{"formula": "CuNbPtRh", "sg": "No. 119", "case": "(100) facet, 7.8 Å thin film", "xc": "r2SCAN+D3(BJ)+SOC", "work function [eV]": 4.66}
{"formula": "Cu₅Pd₄", "sg": "No. 71", "case": "(010) facet, 8.0 Å thin film", "xc": "r²SCAN", "work function [eV]": 4.63}
{"formula": "Mo₄TaW₄", "sg": "No. 139", "case": "(100) facet, 14.2 Å thin film", "xc": "r²SCAN", "work function [eV]": 4.11}
{"formula": "InMg₂Rh₃", "sg": "No. 65", "case": "(010) facet, 13.2 Å thin film", "xc": "LDA", "work function [eV]": 4.59}
{"formula": "GaSc₂Zn", "sg": "No. 225", "case": "(110) facet, 11.7 Å thin film", "xc": "WC", "work function [eV]": 3.41}
{"formula": "Ir₄Ru", "sg": "No. 87", "case": "(110) facet, 17.1 Å thin film", "xc": "r²SCAN", "work function [eV]": 4.98}
{"formula": "CaPt₂Y", "case": "thin film exposing the (110) face, ≈10-Å-thick layer with the outermost Ca substituted by Ba, indices in the ordered crystal's lattice basis", "xc": "GGA-PBEsol", "work function [eV]": 2.68}
{"formula": "Al₃MoRu₄", "sg": "No. 139", "case": "(100) facet, 4.2 Å thin film", "xc": "HISS", "work function [eV]": 4.70}
{"formula": "CaMgAuIn", "case": "(110) film, about 12 Å thick (on the ordered crystal's own axes), with Cd for the outermost In", "xc": "r²SCAN", "work function [eV]": 3.84}
{"formula": "CaAu2Al", "sg": "Pnma", "case": "(100) surface, 7.5 Å film", "xc": "HSE06", "work function [eV]": 4.12}
{"formula": "InMgSc₃", "sg": "No. 63", "case": "(001) facet, 7.0 Å thin film", "xc": "GGA-PBEsol", "work function [eV]": 3.58}
{"formula": "Co₃Ga₂Ge₂", "sg": "No. 71", "case": "(100) facet, 7.8 Å thin film", "xc": "GGA-PBEsol", "work function [eV]": 4.76}
{"formula": "Ge₂Pd₆S", "sg": "No. 189", "case": "(101̄0) facet, 12.0 Å thin film", "xc": "HSE12s", "work function [eV]": 4.64}
{"formula": "Al₂GeMgN₄", "sg": "No. 121", "case": "(100) facet, 4.5 Å thin film", "xc": "r²SCAN", "work function [eV]": 5.92}
{"formula": "Ag₄Zr", "case": "thin film exposing the (110) face, ~14 Å thick ({210} of the parent cubic lattice)", "xc": "GGA-PBEsol", "work function [eV]": 4.57}
{"formula": "AuSiY", "sg": "No. 186", "case": "(112̄0) facet, 8.5 Å thin film", "xc": "HSE06", "work function [eV]": 3.87}
{"formula": "Ti2ZnO", "sg": "Cmcm", "case": "(110) surface, 8.7 Å film", "xc": "HSE06", "work function [eV]": 3.04}
{"formula": "C₄Ta₂TiW", "sg": "No. 119", "case": "(100) facet, 11.0 Å thin film", "xc": "HSE06", "work function [eV]": 3.64}
{"formula": "PtSi", "case": "thin film exposing the (100) face, ~8 Å thick, outermost Si replaced by Al", "xc": "r²SCAN", "work function [eV]": 4.37}
{"formula": "SSe₇Sn₂Ti₂", "sg": "No. 8", "case": "isolated sheet, 1 ML", "xc": "LDA", "remark": "doubtful", "work function [eV]": 5.98}
{"formula": "Ga₂Ir₂MgSc", "case": "thin film exposing the (112̄0) face, ~9 Å thick, outermost Ga replaced by In", "xc": "HSE06", "work function [eV]": 4.25}
{"formula": "CrRh₂", "sg": "No. 194", "case": "(101̄0) facet, 4.6 Å thin film", "xc": "GAM", "remark": "doubtful", "work function [eV]": 4.51}
{"formula": "Ag₉Cu", "sg": "No. 83", "case": "(101) facet, 10.1 Å thin film", "xc": "rev-vdW-DF2", "work function [eV]": 4.36}
{"formula": "Al₅Co₄Ni", "sg": "No. 123", "case": "(110) facet, 6.0 Å thin film", "xc": "HSE06", "work function [eV]": 4.79}
{"formula": "AgBrCl", "sg": "Cm", "case": "sheet, 2 layers", "xc": "HISS", "remark": "doubtful", "work function [eV]": 7.01}
{"formula": "AgAuSc", "sg": "No. 107", "case": "(110) facet, 9.9 Å thin film", "xc": "HSE06", "work function [eV]": 4.11}
{"formula": "CrB-type GeSr", "case": "(001) facet, 10.3 Å thin film", "xc": "r²SCAN", "work function [eV]": 2.97}
{"formula": "MgScY₂", "case": "thin film exposing the (110) face, ~7 Å thick, outermost Mg replaced by Ag", "xc": "GGA-PBEsol", "work function [eV]": 3.02}
{"formula": "L12 Tl₃Y", "case": "(111) facet, 10.8 Å thin film", "xc": "GGA-PBEsol", "work function [eV]": 3.86}
{"formula": "CoInTi₂", "sg": "No. 12", "case": "(100) facet, 12.3 Å thin film", "xc": "GGA-PBEsol", "work function [eV]": 3.02}
{"formula": "C₃Si₅", "sg": "No. 156", "case": "(112̄0) facet, 7.9 Å thin film", "xc": "MS-PBEl", "work function [eV]": 4.75}
{"formula": "Ba₃MnN₃", "sg": "No. 176", "case": "(0001) facet, 10.9 Å thin film", "xc": "HSE06", "work function [eV]": 2.30}